Computed values

| Formula | Case | Method | Remark | Result |
|---|---|---|---|---|
| Ti single atom on free-standing 1H-phase MoS2 monolayer with one Re dopant occupying one Mo site | at its adsorption site | r2SCAN+rVV10 | this method missed its lab check | atom–sheet distance, measured from the sheet's mid-plane 2.32 Å |
| individual Rh atom on free-standing graphene with a pore-6 defect (six atoms of one ring removed), its 6 edge atoms each decorated with a single H | saddle-point geometry for through-sheet diffusion | r2SCAN+rVV10 | - | atom–sheet distance, measured from the sheet's mid-plane 0.40 Å; QTAIM charge of Rh 0.24 e; local magnetic moment on the Rh atom from Hirshfeld partitioning 0.22 Bohr magnetons; net spin moment 1 Bohr magnetons; shortest Rh–H distance d_min 1.59 Å; shortest Rh–C distance d_min 2.02 Å |